First-principles data

Calculations on a complex of a Mn-for-Ga substitution and an As-for-N substitution in wurtzite gallium mononitride (charge -1, spin 5/2, about C3v symmetry, nucleus: Ga with 4 N at 1.90 to 1.99 Å, 2.84 Å from the atom with the most spin, mean of 3 alike) with DD-PBE0 on HSE06 geometries (remark: the isotropic part lacks core polarization) yield an isotropic hyperfine parameter a(⁶⁹Ga) of 1.84 MHz and an anisotropic part (A∥ − a_iso)/2 of the ⁶⁹Ga hyperfine interaction of -0.53 MHz. Calculations on Ga on As's site next to N on As's site in zinc-blende GaAs (space group F-43m) (charge 0, spin 1, about Cs symmetry, nucleus: Ga with 3 As at 2.44 to 2.45 Å and 1 Ga at 2.59 Å, 2.59 Å from the atom with the most spin, mean of 2 alike) with DD-PBE0 on HSE06 geometries (remark: the ground state is unsure; the isotropic part lacks core polarization) yield an isotropic hyperfine parameter a(⁶⁹Ga) of 159 MHz and an anisotropic part (A∥ − a_iso)/2 of the ⁶⁹Ga hyperfine interaction of 32.4 MHz. With r2SCAN on HSE06 geometries, we obtain for a complex of a Ca-for-Ga substitution and a Be-for-Ga substitution in beta-gallium sesquioxide (space group No. 12) (charge -1, spin 1/2, on the Ga site with 4 O at a mean 1.84 Å and the Ga site with 6 O at a mean 2.00 Å, about C1 symmetry, nucleus: Ga with 4 O at 1.84 to 1.87 Å, 2.92 Å from the atom with the most spin) (remark: the isotropic part lacks core polarization; in a test radical the isotropic part was over 25% off the all-electron value) an isotropic hyperfine parameter a(⁶⁹Ga) of -21.0 MHz and an anisotropic part (A∥ − a_iso)/2 of the ⁶⁹Ga hyperfine interaction of 0.72 MHz. Calculations on a complex of a P vacancy and a N-for-P substitution in cubic gallium monophosphide (charge 0, spin 1/2, about C1 symmetry, nucleus: Ga with 1 N at 2.06 Å and 2 P at 2.44 to 2.45 Å, with the most spin) with HSE (remark: this charge is never the stable one; the isotropic part lacks core polarization) yield an isotropic hyperfine parameter a(⁶⁹Ga) of 2332 MHz and an anisotropic part (A∥ − a_iso)/2 of the ⁶⁹Ga hyperfine interaction of 68.2 MHz.